crystal & symmetry & system & method & remark & result \\
\hline
Al(Me-amd)(CH3) adsorbed on Al/Cu-terminated η2-CuAl(001) (axes b < c < a) & - & Me-amd: N,N'-dimethylacetamidinate & rev-vdW-DF2 & - & Bader charge on the adsorbate (net) -0.98 e; ΔΦ upon adsorption (1 adsorbate per 1.23 nm²) -0.44 eV; highest harmonic vibrational frequency of the adsorbate 3008 1/cm \\
grain-boundary Ni in fcc Cu (Σ19 symmetric tilt, (331) plane, [1$\bar{1}$0] axis) & - & solute at the Cu site with the most free volume, 1 atom per 1.11 nm² & r2SCAN & this method missed its lab check & segregation energy ΔE$_{seg}$ from a bulk Cu substitutional site (negative if bound) 0.09 eV \\
monoclinic HfO$_2$ & P2$_1$/c, no. 14 & S-on-O substitution paired with a F-on-O substitution, charge 0, spin 1/2, on the O site with 3 Hf at a mean 2.08 Å and the O site with 3 Hf at a mean 2.08 Å, about C1 symmetry, nucleus: O with 4 Hf at 2.12 to 2.28 Å, 2.14 Å from the atom with the most spin & r2SCAN on HSE06 geometries & this charge is never the stable one & e²qQ/h for ¹⁷O -0.40 MHz; atomic spin population (Voronoi partitioning) 0.078 electrons \\
cubic PtAl$_2$ & Fm$\bar{3}$m, no. 225 & freestanding 1.08 nm thick membrane with (100) surface orientation, made, 7 atomic layers, Al-terminated on both sides, T = 300 K, transport along [001] & RPBE on rescaled r2SCAN geometries & not checked against measurements & ballistic conductance per unit width for a Fermi level shift of -0.2 eV 10.8 G₀/nm; ballistic conductance per unit width for a Fermi level shift of -0.1 eV 10.9 G₀/nm; ballistic conductance per unit width for a Fermi level shift of +0.1 eV 10.0 G₀/nm; ballistic conductance per unit width for a Fermi level shift of +0.2 eV 11.3 G₀/nm \\